With r²SCAN, we obtain for MnAuB [Cmcm, no. 63] a ρ_calc of 12.01 g/cm^3, a formation energy with respect to competing phases of 102 meV/atom, an E_coh per atom of 4.50 eV/atom and a total DOS at the Fermi energy of 0.24 per eV per atom.

With r2SCAN+U, we obtain for lutetium iron garnet (Lu3Fe5O12) a ΔEf of -2.54 eV/atom.

Calculations on Cu6Al19Se32 [Cm] (elements: Al and Cu) with r²SCAN yield a lowest Al–Cu antisite pair formation energy of -0.33 eV.

Calculations on NbSiBi [P4/nmm, no. 129] with r²SCAN yield an elastic shear modulus of 86 GPa and a Young modulus of 207 GPa.

With r2SCAN+rVV10, we obtain for Gd2ZrO5 [Cmcm, no. 63] a mean atomic volume of 16.1 Å3/atom.

With the RPA on formation and cohesion (on r2SCAN's orbitals), we obtain for Ni5BeB2 [I4/mcm, no. 140] a random-phase-approximation (RPA) formation energy of -0.23 eV/atom and an atomisation energy per atom within the random phase approximation (RPA) of 4.69 eV/atom.

With r²SCAN, we obtain for the (10-14) surface of ScTi2Mo2Tc2 [R-3m] an E_surf of 2.49 J/m2.

Calculations on Bi3SCl7 [P3m1] with the RPA on parting layers (on PBEsol's orbitals, with r2SCAN+D4's spacing and relaxation) yield a RPA exfoliation energy of 9.9 meV Å⁻².

Calculations on GdAg8CuHg14Ga8S32 [P1, no. 1] with r²SCAN yield a bulk modulus B of 60 GPa.

With r2SCAN+rVV10, we obtain for Hf15N16 [P-3m1] a mean atomic volume of 11.8 Å3/atom.

Calculations on CaAu [Pnma] with r²SCAN yield a mean energy for a set of vacant lattice sites of 1.19 eV.

With r²SCAN, we obtain for the (023) surface of Mo9Zn7Al20 [C2/m] an E_surf of 1.79 J/m2.